Simulation summary

Formula & Case & Theory & Remark & Result \\
\hline
the gas-phase ligand exchange AlH(CH3)2 + SiH2Cl2 → AlH(CH3)Cl + SiH2ClCH3 & - & transition-state theory with Eckart tunneling on ωB97M-V//ωB97X-D3(BJ) & not checked against measurements & decadic logarithm of the fraction of reactive collisions in the infinite-pressure limit at 100 °C -15.5; decadic logarithm of the fraction of reactive collisions in the infinite-pressure limit at 200 °C -13.5; decadic logarithm of the fraction of reactive collisions in the infinite-pressure limit at 300 °C -12.2; decadic logarithm of the fraction of reactive collisions in the infinite-pressure limit at 400 °C -11.2 \\
amorphous In-Ga-Zn oxide (In:Ga:Zn = 1:1:2) & Zn atom (bonded to 5 O at 1.99 to 2.18 Å), defect-free, quenched sample 3 & LAK on r²SCAN geometries & such values missed their lab check; a learned potential made the glass & ⁶⁷Zn quadrupole coupling constant (C_Q) 23.4 MHz \\